r2SCAN on HSE06 geometries run on wurtzite GaN (P63mc), Al on Ga's site next to Mn on Ga's site, charge -1, spin 5/2, about C1 symmetry, nucleus: Mn with 4 N at 2.07 to 2.08 Å, part of the defect and with the most spin (remark: transition-metal guests' couplings missed their lab check; the orbital term is left out, and may be large) finished: isotropic ⁵⁵Mn hyperfine coupling a = -74.8 MHz, axial ⁵⁵Mn hyperfine coupling b (A∥ = a + 2b) = 0.30 MHz